DFT results

SnTeSe4 (P2/m, No. 10)
functional: r2SCAN+rVV10
interband ε2 (3 eV): 21
interband ε2 (5 eV): 6.8

CaY2CuAu2In3 (Amm2)
functional: DFT (r2SCAN)
volume: 22.3 Å³/atom